1. Lu3Ga5O12 garnet: r²SCAN mean atomic volume 11.3 Å³/atom
2. KHg2AlTe4(0 1 0) surface in C222_1: r²SCAN (remark: may be polar) specific surface energy 0.52 J/m²